[r2SCAN] orthorhombic Ca₂Au₃Sb [Fmmm], Mössbauer hyperfine parameters of 121Sb: δ_IS (Sb, rel. to InSb) = 0.67 mm/s, signed quadrupole coupling constant (QCC) of Sb = 7.07 mm/s, antimony electric field gradient (V_zz) = -16.1 ×10²¹ V/m², EFG asymmetry (Sb) = 0.08
[r2SCAN+rVV10] trigonal BaMg₅Sb₄ [P-3m1]: shear modulus = 20.4 GPa, Young's modulus E = 53.1 GPa, transverse contraction ratio = 0.30, mass density = 4.27 g/cm^3, bulk modulus (K) = 43.9 GPa, universal anisotropy = 0.47
[r2SCAN] tetragonal BaLaRh₂N₂ [P-4m2]: Rh–N nearest-neighbor distance = 1.91 angstrom, La–N nearest-neighbor distance = 2.62 angstrom, Ba–N nearest-neighbor distance = 2.90 angstrom
[r2SCAN] monoclinic La₆C₃F₂ [C2/m]: shear modulus = 33.9 GPa, Young's modulus E = 86.6 GPa, transverse contraction ratio = 0.28, mass density = 6.32 g/cm^3, bulk modulus (K) = 63.8 GPa, universal anisotropy = 0.32
[r2SCAN+U] rhombohedral CuMn₃O₈ [R-3m]: maximum spin moment within an atomic sphere = 2.62 Bohr magnetons
[r2SCAN] LaIr2GeAs [P4/nmm]: Ir–As nearest-neighbor distance = 2.46 angstrom, Ir–Ge nearest-neighbor distance = 2.50 angstrom, La–As nearest-neighbor distance = 3.23 angstrom
[r2SCAN+rVV10] triclinic C₁₀H₁₃BrO₄S [P-1]: average Bader volume of C = 8.2 Å3, average Bader volume of H = 6.0 Å3, average Bader volume of O = 17.5 Å3, average Bader volume of S = 6.9 Å3, average Bader volume of Br = 34.6 Å3
[r2SCAN] Cs2RbCdF6 [Fm-3m]: occupation n_2p per F atom = 5.7, F 2p-band center vs. E_F (occupied states) = -1.66 eV
[r2SCAN] orthorhombic PbIn₂PuO₈ [Cmmm]: hole effective mass along a = 5.2 m_e, m_h* (∥ b) = 9.8 m_e, effective mass of holes in the c direction = 25 m_e
[r2SCAN+rVV10] monoclinic La₄BiTe₂Se [P2/m]: heat of formation = -1.81 eV atom⁻¹
[r2SCAN] cubic Fe₂CoAl [F-43m]: magnetic polarization J = 1.54 T, spin polarization ratio at the Fermi level = -56 %
[r2SCAN] monoclinic Hf₂Au₆Zn [C2/m]: N(E_F) including spin-orbit coupling = 0.34 per eV per atom
[r2SCAN] monoclinic Ca₃Sc₂ZrAs₆ [C2/m]: average Bader volume of Ca = 13.8 Å3, average Bader volume of Sc = 11.3 Å3, average Bader volume of Zr = 14.5 Å3, average Bader volume of As = 33.5 Å3
[r2SCAN+rVV10] triclinic C₇H₈O₉PbS [P-1]: hole density-of-states effective mass = 10 m_e, effective density of states at the valence band edge at 300 K = 8.3e+20 cm^-3, energy offset between the first and second valence bands = 0.03 eV
[r2SCAN] cubic ZrNi₄Sn [F-43m]: magnetic moment at the Zr site = -0.05 Bohr magnetons, magnetic moment at the Ni site = 0.21 Bohr magnetons
[r2SCAN] monoclinic Ag₂MnSe₃ [C2/c]: silver electric field gradient (V_zz) = -2.58 ×10²¹ V/m², EFG asymmetry (Ag) = 0.77, manganese electric field gradient (V_zz) = 0.85 ×10²¹ V/m², EFG asymmetry (Mn) = 0.97, unsigned quadrupole coupling constant (QCC) of Mn = 6.77 MHz, highest nuclear quadrupole resonance frequency of manganese = 1.80 MHz